Calculated properties

Task: estimate the r2SCAN meta-GGA result for uranyl selenate (P21/c).
Answer: elastic constant C46 -2.2 GPa